Within detailed balance with unit sticking on rev-vdW-DF2, TiF3 on the Si-terminated (111) surface of C54-phase TiSi2 (remark: this method missed its lab check on binding energies) is found to have a lg(k_des/s⁻¹) at T = 200 °C of -1.5, a lg(k_des/s⁻¹) at T = 300 °C of 1.6 and a lg(k_des/s⁻¹) at T = 400 °C of 3.7. Within r2SCAN+rVV10, the etch step (*Ge)(*Si)SiCl2 + Cl(g) → (*Si)SiCl3 + *Ge• (Cl• breaking the Si-Ge back bond, from the Si side; once the site has reacted with 1 Cl2; Ge in place of one of the site's Si neighbours) on Cl-terminated Si(100)-(2×1), one Cl per dimer atom (1.18 nm² surface cell) (remark: includes the strain of a crowded layer; without the halogen atom's spin-orbit coupling) is found to have a ZPE correction to E_TS (referenced to separated reactants) of 0.01 eV, a ΔZPE_ads (before reaction) of 0.01 eV and a difference in zero-point vibrational energy between the product and the separated reactants of 0.05 eV. 5-atom copper cluster on the (111) surface of silver (most stable cluster geometry obtained, surface reaction not included) was studied in RPBE (remark: the same calculation in r2SCAN+rVV10 missed its lab check), where its E_b/n relative to isolated adatoms (positive = attractive) equals 0.36 eV, its energy cost of splitting off one atom as an isolated adatom equals 0.55 eV, its formation energy per atom relative to the bulk metal equals 0.73 eV, its cohesive energy per atom of the adsorbed cluster, including its bonding to the surface, vs. free atoms (positive = bound) equals 2.30 eV and its E_frag (3 + 2 atoms, fragments adsorbed) equals 0.92 eV. Within CCSD(T)//ωB97X-D3(BJ), the gas-phase dissociative ionization e⁻ + GeH3Et → GeH2Et⁺ + H + 2 e⁻ (remark: not checked against measurements) is found to have a thermochemical threshold E_th(0 K) of 10.83 eV.